DFT results

formula	space group	case	functional	remark	net spin moment [Bohr magnetons per atom]
monoclinic Cs6MnFeO5	Cm, #8	-	PBE+U	-	0.08
trigonal ordered ReSe1.25Te0.75	P3m1, #156	using the W4Se5Te3 cell parameters	PBE+D3(BJ)	doubtful	0.07
cubic V3O4	Fd-3m, #227	biaxially strained by +1.2% in the (001) plane	AM05	-	0.94
hexagonal Fe2AsI	P-6m2, #187	using the Fe2AsBr cell parameters	GGA-PBE	-	0.86
tetragonal MnFe2Ni2	I4mm, #107	uniaxial [001] strain of -1%	GGA-PBE	doubtful	0.60
orthorhombic vanadium pentasulfide	Cmmm, #65	at p = 1.5 GPa	TPSS	-	0.13
trigonal NiAs2O6	P-31m, #162	-	HSE06	-	0.22
orthorhombic TiCr2Ge6	C222, #21	biaxially strained by -4.5% in the (001) plane	GGA-PBEsol	-	0.21